According to ωB97M-V/SMD//B3LYP-D4, the first intermediate in the aqueous cleavage of the Si-O bond of SiF2-O in the ring SiF2O(SiH2O)2 (a cluster model of strained SiO2) by HF2⁻ (3 further explicit waters, etchant at 1 mol/L, associative path; at this point: adduct) has a Si-O Wiberg bond order (bond to the leaving group) of 0.64, an IAO charge on the central Si atom of 1.99 e and an IAO partial charge of the leaving oxygen atom of -1.01 e.
According to ωB97M-V/SMD//B3LYP-D4, the third transition state in the aqueous cleavage of the Si-O bond of Si(OSiH3)2(NH2)-OSiH3 (a cluster model of silicon oxynitride) by H3PO4 (3 further explicit waters, etchant at 1 mol/L, associative path; at this point: 3 H transfers) has a Si-O Wiberg bond order (bond to the leaving group) of 0.59, an IAO charge on the central Si atom of 1.79 e and an IAO partial charge of the leaving oxygen atom of -1.02 e.
According to ωB97M-V/SMD//B3LYP-D4, the third intermediate in the aqueous cleavage of the Si-O bond of Si(OH)3-OSi(OH)3 (a cluster model of SiO2) by HF with H3O⁺ (3 further explicit waters, etchant at 1 mol/L, its parts already together, associative path; at this point: adduct) has a Si-O Wiberg bond order (bond to the leaving group) of 0.31, an IAO charge on the central Si atom of 1.95 e, an IAO partial charge of the leaving oxygen atom of -0.85 e and a Wiberg index of the Si–F bond just formed of 0.55.
At the ωB97M-V/SMD//B3LYP-D4 level, the first transition state (TS1) for OH⁻ attack on Si(OH)3-OSi(OH)3 (a cluster representing SiO2) leading to Si–O bond rupture in water (2 further explicit waters, etchant at 1 mol/L, associative path; at this point: Si-O forms and H transfer) shows a Si-O Wiberg bond order (bond to the leaving group) of 0.67, an IAO charge on the central Si atom of 1.88 e, an IAO partial charge of the leaving oxygen atom of -1.04 e and a Wiberg bond order of the Si–O bond being formed of 0.37.
According to ωB97M-V/SMD//B3LYP-D4, the fourth transition state in the aqueous cleavage of the Si-O bond of Si(CH3)(OH)2-OSi(OH)3 (a cluster model of a low-k organosilicate) by HF with H3O⁺ (3 further explicit waters, etchant at 1 mol/L, its parts already together, associative path; at this point: Si-O breaks) has a Si-O Wiberg bond order (bond to the leaving group) of 0.20, an IAO charge on the central Si atom of 1.86 e and an IAO partial charge of the leaving oxygen atom of -0.88 e.
At the ωB97M-V/SMD//B3LYP-D4 level, the first intermediate in the aqueous cleavage of the Si-O bond of Si(OH)3-OAl(OH)3⁻ (a cluster model of a silicate of Al) by H3PO4 (3 further explicit waters, etchant at 1 mol/L, associative path; at this point: adduct) shows a Si-O Wiberg bond order (bond to the leaving group) of 0.75, an IAO charge on the central Si atom of 1.86 e and an IAO partial charge of the leaving oxygen atom of -1.08 e.
According to ωB97M-V/SMD//B3LYP-D4, the third transition state in the aqueous cleavage of the Si-O bond of Si(OH)3-OSi(OH)3 (a cluster model of SiO2) by H2O2 (keeping its O-O bond) (3 further explicit waters, etchant at 1 mol/L, associative path; at this point: Si-O breaks) has a Si-O Wiberg bond order (bond to the leaving group) of 0.21, an IAO charge on the central Si atom of 1.91 e and an IAO partial charge of the leaving oxygen atom of -0.88 e.
At the ωB97M-V/SMD//B3LYP-D4 level, the fourth transition state in the aqueous cleavage of the Si-O bond of SiF3-OAs(OH)2 (a cluster model of arsenic-doped oxide) by water (helped by H3PO4) (3 further explicit waters, etchant at 1 mol/L, associative path; at this point: Si-O breaks) shows a Si-O Wiberg bond order (bond to the leaving group) of 0.17, an IAO charge on the central Si atom of 2.07 e and an IAO partial charge of the leaving oxygen atom of -0.80 e.
According to ωB97M-V/SMD//B3LYP-D4, transition state 3 in the aqueous-phase Si–O scission of the SiO2 model cluster Si(OSiH3)(OH)2-OSiH3 by HF (6 further explicit waters, etchant at 1 mol/L, associative path; at this point: Si-O breaks) has a Si-O Wiberg bond order (bond to the leaving group) of 0.22, an IAO charge on the central Si atom of 1.94 e and an IAO partial charge of the leaving oxygen atom of -0.88 e.
According to ωB97M-V/SMD//B3LYP-D4, the first intermediate in the aqueous cleavage of the Si-O bond of Si(CH(CH3)2)(OH)2-OSiH3 (a cluster model of a low-k film or a silane's monolayer) by HF (3 further explicit waters, etchant at 1 mol/L, associative path; at this point: adduct) has a Si-O Wiberg bond order (bond to the leaving group) of 0.47, an IAO charge on the central Si atom of 1.80 e, an IAO partial charge of the leaving oxygen atom of -0.98 e and a Wiberg index of the Si–F bond just formed of 0.45.
According to ωB97M-V/SMD//B3LYP-D4, the intermediate formed during Si–O scission of Si(OH)F2-OSiH3 (SiO2 model cluster) by HF2⁻ in water (no further explicit waters, etchant at 1 mol/L, associative path; at this point: adduct) has a Si-O Wiberg bond order (bond to the leaving group) of 0.68, an IAO charge on the central Si atom of 2.01 e and an IAO partial charge of the leaving oxygen atom of -1.03 e.
At the ωB97M-V/SMD//B3LYP-D4 level, the second transition state in the aqueous cleavage of the Si-O bond of Si(OSiH3)2(CH3)-OSiH3 (a cluster model of a low-k organosilicate) by HO2⁻ (keeping its O-O bond) (3 further explicit waters, etchant at 1 mol/L, associative path; at this point: Si-O breaks) shows a Si-O Wiberg bond order (bond to the leaving group) of 0.18, an IAO charge on the central Si atom of 1.76 e and an IAO partial charge of the leaving oxygen atom of -1.01 e.
At the ωB97M-V/SMD//B3LYP-D4 level, the second intermediate in the aqueous cleavage of the Si-O bond of SiF3-OAs(OH)2 (a cluster model of arsenic-doped oxide) by acid hydrolysis with H3O⁺ (3 further explicit waters, etchant at 1 mol/L, associative path; at this point: adduct) shows a Si-O Wiberg bond order (bond to the leaving group) of 0.67, an IAO charge on the central Si atom of 1.98 e and an IAO partial charge of the leaving oxygen atom of -0.95 e.
According to ωB97M-V/SMD//B3LYP-D4, intermediate 1 in the scission of the Si-O bond of SiO2 (cluster model SiF3-OSi(OSiH3)3) by H3PO4 in an aqueous medium (3 further explicit waters, etchant at 1 mol/L, associative path; at this point: adduct) has a Si-O Wiberg bond order (bond to the leaving group) of 0.65, an IAO charge on the central Si atom of 2.02 e and an IAO partial charge of the leaving oxygen atom of -1.00 e.
According to ωB97M-V/SMD//B3LYP-D4, the second intermediate species formed as HF splits the silicon–oxygen bond of Si(OH)3-OSiH3 (a cluster mimicking SiO2) in aqueous solution (6 further explicit waters, etchant at 1 mol/L, associative path; at this point: adduct) has a Si-O Wiberg bond order (bond to the leaving group) of 0.38, an IAO charge on the central Si atom of 1.92 e, an IAO partial charge of the leaving oxygen atom of -0.86 e and a Wiberg index of the Si–F bond just formed of 0.52.
At the ωB97M-V/SMD//B3LYP-D4 level, the first transition state in the aqueous cleavage of the Si-O bond of Si(OH)3-OSi(OH)3 (a cluster model of SiO2) by acid hydrolysis with H3O⁺ (3 further explicit waters, etchant at 1 mol/L, associative path; at this point: Si-O forms and H transfer) shows a Si-O Wiberg bond order (bond to the leaving group) of 0.44, an IAO charge on the central Si atom of 1.89 e, an IAO partial charge of the leaving oxygen atom of -0.88 e and a Wiberg bond order of the Si–O bond being formed of 0.37.
At the ωB97M-V/SMD//B3LYP-D4 level, the fourth transition state in the aqueous cleavage of the Si-O bond of SiF3-OSi(NH2)3 (a cluster model of silicon oxynitride) by F⁻ (3 further explicit waters, etchant at 1 mol/L, associative path; at this point: Si-O breaks) shows a Si-O Wiberg bond order (bond to the leaving group) of 0.07, an IAO charge on the central Si atom of 2.02 e and an IAO partial charge of the leaving oxygen atom of -1.04 e.
According to ωB97M-V/SMD//B3LYP-D4, the second transition state for cleavage of the Si–O bond in the SiO2 cluster model Si(OSiH3)2(OCH3)-OSiH3 by OH⁻ in water (3 further explicit waters, etchant at 1 mol/L, associative path; at this point: Si-O breaks) has a Si-O Wiberg bond order (bond to the leaving group) of 0.18, an IAO charge on the central Si atom of 1.88 e and an IAO partial charge of the leaving oxygen atom of -1.04 e.
According to ωB97M-V/SMD//B3LYP-D4, the intermediate in the aqueous cleavage of the Si-O bond of Si(OH)2F-OH by F⁻ (3 further explicit waters, etchant at 1 mol/L, associative path; at this point: adduct) has a Si-O Wiberg bond order (bond to the leaving group) of 0.67, an IAO charge on the central Si atom of 1.95 e and an IAO partial charge of the leaving oxygen atom of -0.89 e.
According to ωB97M-V/SMD//B3LYP-D4, the third transition state in the aqueous cleavage of the Si-O bond of Si(OH)F2-OH by acid hydrolysis with H3O⁺ (3 further explicit waters, etchant at 1 mol/L, associative path; at this point: H transfer) has a Si-O Wiberg bond order (bond to the leaving group) of 0.40, an IAO charge on the central Si atom of 2.01 e and an IAO partial charge of the leaving oxygen atom of -0.69 e.
At the ωB97M-V/SMD//B3LYP-D4 level, the second transition state in the aqueous cleavage of the Si-O bond of Si(OH)3-OB(OH)2 (a cluster model of borosilicate glass) by F⁻ (3 further explicit waters, etchant at 1 mol/L, associative path; at this point: Si-O breaks) shows a Si-O Wiberg bond order (bond to the leaving group) of 0.20, an IAO charge on the central Si atom of 1.94 e and an IAO partial charge of the leaving oxygen atom of -0.87 e.
According to ωB97M-V/SMD//B3LYP-D4, the second intermediate in the aqueous cleavage of the Si-O bond of SiF3-OSO2OH (a cluster model of SiO2 in sulfuric acid) by F⁻ (3 further explicit waters, etchant at 1 mol/L, associative path; at this point: adduct) has a Si-O Wiberg bond order (bond to the leaving group) of 0.49, an IAO charge on the central Si atom of 1.99 e and an IAO partial charge of the leaving oxygen atom of -0.95 e.
At the ωB97M-V/SMD//B3LYP-D4 level, the fourth transition state in the aqueous cleavage of the Si-O bond of Si(OSi(OH)3)2F-OSi(OH)3 (a cluster model of SiO2) by water (helped by H3PO4) (3 further explicit waters, etchant at 1 mol/L, associative path; at this point: Si-O breaks) shows a Si-O Wiberg bond order (bond to the leaving group) of 0.21, an IAO charge on the central Si atom of 1.96 e and an IAO partial charge of the leaving oxygen atom of -0.87 e.
According to ωB97M-V/SMD//B3LYP-D4, the second transition state in the aqueous cleavage of the Si-O bond of Si(OH)3-OZr(OH)3 (a cluster model of a silicate of Zr) by OH⁻ (3 further explicit waters, etchant at 1 mol/L, associative path; at this point: H transfer) has a Si-O Wiberg bond order (bond to the leaving group) of 0.59, an IAO charge on the central Si atom of 1.88 e and an IAO partial charge of the leaving oxygen atom of -0.85 e.